crystal  case  method  remark  result
amorphous In-Ga-Zn-O (In:Ga:Zn = 3:1:2)  O atom (bonded to 2 In and 1 Zn at 1.90 to 2.08 Å), pristine structure from quench run 7  r²SCAN with semicore states  such values missed their lab check; a learned potential made the glass  ¹⁷O quadrupole coupling C_Q (eQV_zz/h) 4.37 MHz
InGaZnO4 with an amorphous structure  O atom (bonded to 2 Ga and 1 Zn; 3.63 Å from the defect) at an O vacancy holding one H (charge +1; as H on metal; the missing O was bonded to 1 In and 2 Zn; nearest metals Zn at 2.0 Å, In at 2.1 Å, Zn at 2.3 Å, Ga at 2.8 Å and Ga at 3.0 Å)  LAK on r²SCAN geometries  such values missed their lab check; a learned potential made the glass  ¹⁷O quadrupole coupling C_Q (eQV_zz/h) 5.81 MHz
amorphous In-Ga-Zn-O (In:Ga:Zn = 5:1:3)  O atom (bonded to 3 In and 1 Zn; 2.78 Å from the defect) at an O vacancy holding one H (charge +1; as H on metal; the missing O was bonded to 3 In and 1 Zn; nearest metals In at 2.0 Å, In at 2.4 Å, In at 2.5 Å, Zn at 2.9 Å and In at 3.4 Å)  LAK on r²SCAN geometries  such values missed their lab check; a learned potential made the glass; the structure isn't a minimum in HSE06  ¹⁷O quadrupole coupling C_Q (eQV_zz/h) 3.22 MHz
amorphous In-Ga-O with In:Ga = 1:1  O atom (bonded to 2 In and 2 Ga; 2.60 Å from the defect) at interstitial H (charge -1; as H on metal; nearest metals Ga at 1.6 Å, In at 1.8 Å, Ga at 3.3 Å, In at 3.3 Å and In at 3.5 Å)  LAK on r²SCAN geometries  such values missed their lab check; a learned potential made the glass; usually not the lowest form at this charge; includes a lasting rearrangement of the glass  ¹⁷O quadrupole coupling C_Q (eQV_zz/h) 1.88 MHz
amorphous In-Ga-Zn-O (In:Ga:Zn = 1:1:2)  O atom (bonded to 2 In and 2 Zn; 3.11 Å from the defect) at interstitial H (charge +1; as a hydroxyl; nearest metals Zn at 2.5 Å, Zn at 2.6 Å, In at 2.8 Å, Zn at 2.8 Å and Zn at 2.9 Å)  LAK on r²SCAN geometries  such values missed their lab check; a learned potential made the glass  ¹⁷O quadrupole coupling C_Q (eQV_zz/h) -2.31 MHz
amorphous In-Ga-Zn-O (In:Ga:Zn = 2:1:2)  O atom (bonded to 3 In and 1 Zn; 3.19 Å from the defect) at an O vacancy holding two H (charge 0; as two H on metals; the missing O was bonded to 1 In, 1 Ga and 2 Zn; nearest metals Zn at 2.0 Å, Zn at 2.0 Å, Ga at 2.5 Å, In at 2.8 Å and Zn at 3.1 Å)  r2SCAN  such values missed their lab check; a learned potential made the glass; includes a lasting rearrangement of the glass; the sign means little, as η is near 1  ¹⁷O quadrupole coupling C_Q (eQV_zz/h) -3.61 MHz; quadrupolar asymmetry parameter η_Q 0.94
amorphous In-Zn oxide (In:Zn = 1:1)  O atom (bonded to 2 In and 1 Zn; 2.89 Å from the defect) at interstitial H (charge -1; as a hydroxyl; nearest metals Zn at 2.4 Å, Zn at 2.5 Å, In at 2.5 Å, In at 2.6 Å and In at 2.7 Å)  r2SCAN  such values missed their lab check; a learned potential made the glass; it may ionize in a larger cell; metals trap two of the electrons, and in HSE06 such forms are almost never as stable as charge +1; includes a lasting rearrangement of the glass  ¹⁷O quadrupole coupling C_Q (eQV_zz/h) 4.04 MHz; quadrupolar asymmetry parameter η_Q 0.62
amorphous In-Ga-Zn-O (In:Ga:Zn = 1:4:1)  O atom (bonded to 2 Ga and 1 Zn; 2.65 Å from the defect) at an O vacancy (charge 0; the missing O was bonded to 1 In and 1 Ga; nearest metals Ga at 1.6 Å, In at 1.7 Å, Ga at 2.8 Å, Zn at 3.0 Å and Ga at 3.7 Å)  HSE06 on r²SCAN geometries  such values missed their lab check; a learned potential made the glass  ¹⁷O quadrupole coupling C_Q (eQV_zz/h) 5.12 MHz
amorphous In-Ga-Zn-O (In:Ga:Zn = 1:3:2)  O atom (bonded to 1 In and 2 Ga; 3.95 Å from the defect) at an O vacancy (charge +2; the missing O was bonded to 2 In and 1 Ga; nearest metals Ga at 2.0 Å, Ga at 2.4 Å, In at 2.4 Å, In at 3.0 Å and Ga at 3.0 Å)  r2SCAN  such values missed their lab check; a learned potential made the glass; includes a lasting rearrangement of the glass  ¹⁷O quadrupole coupling C_Q (eQV_zz/h) 4.73 MHz; quadrupolar asymmetry parameter η_Q 0.36
amorphous In-Ga-Zn-O (In:Ga:Zn = 2:1:1)  O atom (bonded to 2 In, 1 Ga and 1 Zn; 3.89 Å from the defect) at interstitial H (charge +1; as a hydroxyl; nearest metals Ga at 2.4 Å, In at 2.5 Å, Zn at 2.6 Å, In at 2.6 Å and Zn at 3.0 Å)  HSE06 on r²SCAN geometries  such values missed their lab check; a learned potential made the glass  ¹⁷O quadrupole coupling C_Q (eQV_zz/h) 2.21 MHz
amorphous In-Ga-Zn-O (In:Ga:Zn = 5:1:6)  O atom (bonded to 2 In and 2 Zn at 1.90 to 2.24 Å), pristine structure from quench run 4  HSE06 on r²SCAN geometries  such values missed their lab check; a learned potential made the glass  ¹⁷O quadrupole coupling C_Q (eQV_zz/h) 4.18 MHz
amorphous In-Ga-Zn-O (In:Ga:Zn = 1:3:6)  O atom (bonded to 1 In, 1 Ga and 1 Zn; to 1 In, 1 Ga and 2 Zn without the defect; 1.62 Å from the defect) at interstitial H (charge -1; as a hydroxyl; nearest metals Zn at 2.4 Å, Zn at 2.4 Å, Zn at 2.6 Å, Ga at 2.7 Å and Ga at 2.8 Å)  r2SCAN  such values missed their lab check; a learned potential made the glass; metals trap two of the electrons, and in HSE06 such forms are almost never as stable as charge +1; includes a lasting rearrangement of the glass; the sign means little, as η is near 1  ¹⁷O quadrupole coupling C_Q (eQV_zz/h) 3.85 MHz; quadrupolar asymmetry parameter η_Q 0.94